[DFT-r2SCAN] Mo2RuCo in P4/mmm: lowest optical phonon at the zone centre (negative if imaginary) = 140.1 cm⁻¹
[PET-OMat-S (machine-learned potential)] TiNbCo2Si2 in P2_1/m: lowest optical phonon at the zone centre (negative if imaginary) = 134.7 cm⁻¹
[GFN1-xTB (tight binding)] luzonite Al0.25Ga0.75As: lowest optical phonon at the zone centre (negative if imaginary) = 55.80 cm⁻¹
[DFT-PBEsol] AlInGa2O6 in P-3m1: lowest optical phonon at the zone centre (negative if imaginary) = 97.11 cm⁻¹